With PBEsol on rescaled r²SCAN geometries, we obtain for a substrate-free layer, 0.61 nm thick, parallel to the (100) plane of cubic scandium trialuminide (Al3Sc) (space group #221) (3 atomic layers, Al-terminated on both sides, ordered Cl adlayer of 6 atoms/nm² on the top surface) (remark: not checked against measurements) an E_ads per Cl atom (vs. ½ Cl2, negative = exothermic, ZPE excluded) of -2.44 eV.
Calculations on a free-standing 1.2 nm thick (110) film of CoAl (space group Pm-3m) (6 atomic layers, with 8.9 Cl atoms/nm² adsorbed in an ordered layer on the top face) with RPBE on rescaled PBEsol geometries (remark: not checked against measurements; the adsorbed atoms are so close that they probably repel and overlap) yield an E_ads per Cl atom (vs. ½ Cl2, negative = exothermic, ZPE excluded) of -1.40 eV.